DFT results

According to r2SCAN+rVV10, from the optical spectrum, AgGaCl5 (silver gallium chloride) in C2, no. 5 has a plasma energy of the free electrons of 2.11 eV.